Computed values

r2SCAN gives CN₂O₄Pr₂Si (P1̄, no. 2) (300 K) a cubic-to-harmonic force ratio in percent at classical thermal displacements of 15, a Γ_4ph as a percentage of Γ_total for heat-carrying phonons of 26 and a percent of lattice heat conduction due to interband phonon tunneling of 17.

r2SCAN + SOC predicts that p-type carriers in rosiaite-type lead metaantimonate has a maximum PF/τ at 300 K of 7.1 ×10¹⁰ W/(m K² s), a maximum PF/τ at 600 K of 26 ×10¹⁰ W/(m K² s) and a maximum PF/τ at 900 K of 49 ×10¹⁰ W/(m K² s).

r2SCAN+rVV10 gives C₁₄H₂₆CoO₆ (P1̄, no. 2) a highest phonon frequency ω_max of 3332 cm^-1, a highest LO phonon frequency at Γ of 3332 cm^-1, a mean phonon frequency of 1216 cm^-1, a Debye temp. (from avg. phonon frequency) of 2333 K, a largest phonon DOS gap of 1410 cm^-1 and an energy of zero-point lattice vibrations of 226.2 meV per atom.

r2SCAN gives O₂Ti₃ (R3̄c, no. 167) an electron-phonon coupling parameter λep of 0.22, a partial λ of the lowest three phonon branches relative to λ_tot of 32 %, a critical temperature for superconductivity of 0.00 K, a Tc^aniso of 0.00 K, a Sommerfeld constant γ including the electron-phonon factor (1 + λ) of 3.4 mJ/(K² mol of formula units) and a DOS at EF summed over both spin channels of 0.24 per eV per atom.

r2SCAN gives ditellurium pentoxide (Te₂O₅) (P2₁, no. 4) a C11 of 191 GPa, a C12 of 68.1 GPa, a C13 of 4.5 GPa, a C22 of 135 GPa, a C23 of 5.8 GPa and a C33 of 79.4 GPa.

r2SCAN + SOC predicts that p-type carriers in FSb₃Sr₅ (I4/mcm, no. 140) (remark: The undoped crystal's own electrons and holes change the coefficient by 10 μV/K or more up to 10¹⁸ per cm³ at 900 K, and the second set's often at heavier doping and lower temperature too. Those values hang on the gap, and on giving electrons and holes the same relaxation time. r2SCAN usually makes a gap too narrow. HSE06 gives these bands a gap of 0.99 eV) has a Seebeck coefficient α for a doping density of 1e+18/cm³ at 300 K of 376 μV/K, a Seebeck coefficient α for a doping density of 1e+19/cm³ at 300 K of 191 μV/K, a Seebeck coefficient α for a doping density of 1e+20/cm³ at 300 K of 70 μV/K and a Seebeck coefficient α for a doping density of 1e+21/cm³ at 300 K of 26 μV/K.

HSE06 + SOC gives negative charge carriers (e⁻) in SiTe₃Y (P3̄1m, no. 162) a Seebeck coefficient α for a doping density of 1e+18/cm³ at 900 K of -638 μV/K, a Seebeck coefficient α for a doping density of 1e+19/cm³ at 900 K of -447 μV/K, a Seebeck coefficient α for a doping density of 1e+20/cm³ at 900 K of -253 μV/K and a Seebeck coefficient α for a doping density of 1e+21/cm³ at 900 K of -84 μV/K.

r2SCAN predicts that B₂Cu₂S₃Se (C2, no. 5) has an average frequency weighted by the Cu partial VDOS of 137 cm^-1, an average frequency weighted by the B partial VDOS of 551 cm^-1, an average frequency weighted by the Se partial VDOS of 196 cm^-1 and an average frequency weighted by the S partial VDOS of 325 cm^-1.

r2SCAN + SOC gives negative charge carriers (e⁻) in BMg₂O₅Sc (Pbam, no. 55) a Seebeck coefficient α for a doping density of 1e+18/cm³ at 300 K of -633 μV/K, a Seebeck coefficient α for a doping density of 1e+19/cm³ at 300 K of -436 μV/K, a Seebeck coefficient α for a doping density of 1e+20/cm³ at 300 K of -246 μV/K and a Seebeck coefficient α for a doping density of 1e+21/cm³ at 300 K of -97 μV/K.

r2SCAN gives Ba₂O₃₂Ta₁₅ (R3̄, no. 148) a mean phonon frequency of 348 cm^-1, a Debye temp. (from avg. phonon frequency) of 668 K, a largest phonon DOS gap of 82 cm^-1, an energy of zero-point lattice vibrations of 64.8 meV per atom and a specific heat at constant volume at 298 K of 0.269 J g⁻¹ K⁻¹.

r2SCAN gives tetragonal barium carbide an αe of 2.96, a stabilisation energy of the electron polaron of 117 meV, a m*_pol (electron) of 1.0 m_0, a Fröhlich coupling constant α for holes of 7.58 and a mean longitudinal optical phonon energy of 38 meV.

HSE06 + SOC gives holes in CaZnSn (P63/mmc) a Seebeck coefficient α for a doping density of 1e+18/cm³ at 900 K of -62 μV/K, a Seebeck coefficient α for a doping density of 1e+19/cm³ at 900 K of -61 μV/K, a Seebeck coefficient α for a doping density of 1e+20/cm³ at 900 K of -39 μV/K and a Seebeck coefficient α for a doping density of 1e+21/cm³ at 900 K of 63 μV/K.